Task: estimate the DFT (r2SCAN) result for a Zn atom (bonded to 4 O at 1.96 to 2.06 Å) in low-density amorphous InGaZnO$_4$ (5.53 g/cm³) (pristine structure from quench run 4) (remark: such values missed their lab check; a learned potential made the glass).
Answer: ⁶⁷Zn NQCC (C_Q) 29.3 MHz and quadrupolar asymmetry parameter η$_Q$ 0.46